r2SCAN+rVV10 predicts that Cd(0001)/scheelite-structured HfGeO4(001) (remark: this method failed a lab check: a work of adhesion's change between two substrates) has a work of separation of 0.500 J/m², a work of adhesion (at most twice the metal's surface energy) of 0.497 J/m² and a contact angle of 85.3 degrees.

r2SCAN+rVV10 predicts that hexagonal Ta2AlC(0001) on a hexagonal FeSn(0001) substrate has a work of separation of 4.85 J/m², a shortest distance across of 2.55 Å and a contact potential of 0.380 eV.

r2SCAN+rVV10 predicts that Pa-3 MgTe2(100) on R-3m BaSiF6(10-10) has a work of separation of 0.422 J/m², a shortest distance across of 2.05 Å and an interface dipole of 0.737 eV.

r2SCAN+rVV10 gives cubic Nb3Al2C(100) on a cubic ScN(100) substrate (remark: this method failed a lab check: work of separation) a work of separation of 2.53 J/m².

r2SCAN+rVV10 predicts that hexagonal BN(0001) on a cubic KI(100) substrate has a work of separation of 0.234 J/m², a shortest distance across of 3.56 Å and an interface dipole of -0.226 eV.

r2SCAN+rVV10 gives cubic Na(100) on a cubic V3Si(100) substrate a work of separation of 1.39 J/m², a shortest distance across of 3.00 Å and a contact potential of -1.50 eV.

r2SCAN+rVV10 predicts that orthorhombic AgCuS(010) on a cubic RbGeI3(110) substrate has a work of separation of 0.495 J/m², a shortest distance across of 2.62 Å and an interface dipole of 1.02 eV.

r2SCAN+rVV10 predicts that cubic YH2(111) on a cubic ZrO2(111) substrate, lattice match 2 (remark: this method failed a lab check: work of separation) has a work of separation of 1.14 J/m².

r2SCAN+rVV10 gives hexagonal TaB2(10-11) on a trigonal Sb2Te(0001) substrate a work of separation of 0.835 J/m², a shortest distance across of 2.34 Å and a contact potential of 0.142 eV.

r2SCAN+rVV10 gives orthorhombic PtGe2(101) on a hexagonal Mg(0001) substrate, lattice match 3 a work of separation of 2.03 J/m², a shortest distance across of 2.59 Å and a contact potential of 0.628 eV.

r2SCAN+rVV10 gives cubic HfC(100) on a cubic RbF(100) substrate (remark: this method failed a lab check: work of separation) a work of separation of 0.421 J/m².

r2SCAN+rVV10 predicts that rhombohedral NiS(02-21) on a cubic InP(110) substrate (remark: this method failed a lab check: work of separation) has a work of separation of 1.00 J/m².

r2SCAN+rVV10 gives cubic PdCu3(100) on a rhombohedral NaYS2(10-14) substrate (remark: this method failed a lab check: work of separation) a work of separation of 1.29 J/m².

r2SCAN+rVV10 gives tetragonal Sn(110) on a cubic FeRh(110) substrate a work of separation of 2.48 J/m², a shortest distance across of 2.59 Å and a contact potential of -0.281 eV.

r2SCAN+rVV10 gives cubic Pt(111) on a monoclinic NdCuS2(001) substrate, lattice match 2 (remark: this method failed a lab check: work of separation) a work of separation of 1.80 J/m².

r2SCAN+rVV10 gives 2L-TiTe3 (remark: this method failed a lab check: work of separation) a work of separation of 0.406 J/m².

r2SCAN+rVV10 predicts that F-43m ZnS(111)A on P63/m Si3N4(0001) has a work of separation of 1.85 J/m², a shortest distance across of 1.92 Å and an interface dipole of -1.71 eV.

r2SCAN+rVV10 gives cubic ZrB12(110) on a cubic Gd2Sn2O7(110) substrate (remark: this method failed a lab check: work of separation) a work of separation of 1.85 J/m².

r2SCAN+rVV10 gives tetragonal Gd2BiO2(001) on a cubic K(100) substrate, lattice match 4 a work of separation of 1.37 J/m², a shortest distance across of 3.51 Å and a contact potential of 2.88 eV.

r2SCAN+rVV10 gives trigonal SrMg2Bi2(0001) on a trigonal SnS2(0001) substrate a work of separation of 0.464 J/m², a shortest distance across of 2.58 Å and an interface dipole of -1.20 eV.

r2SCAN+rVV10 gives P63/mmc GaS(0001) on P-31m InSiTe3(0001) a work of separation of 0.213 J/m², a shortest distance across of 3.70 Å and an interface dipole of -0.00940 eV.

r2SCAN+rVV10 predicts that cubic NbRh3(110) on a cubic La2Zr2O7(110) substrate (remark: this method failed a lab check: work of separation) has a work of separation of 1.63 J/m².

r2SCAN+rVV10 predicts that cubic TiTc(100) on a hexagonal Ru(10-10) substrate has a work of separation of 5.51 J/m², a shortest distance across of 2.35 Å and a contact potential of -0.671 eV.

r2SCAN+rVV10 gives trigonal Ta2C(0001) on a monoclinic TaAs2(20-1) substrate a work of separation of 3.88 J/m², a shortest distance across of 2.47 Å and a contact potential of -0.126 eV.